AlGaSrSe₄ (P4/nbm, no. 125) was studied in r2SCAN meta-GGA, where its shear elastic modulus equals 21 GPa and its E equals 52 GPa.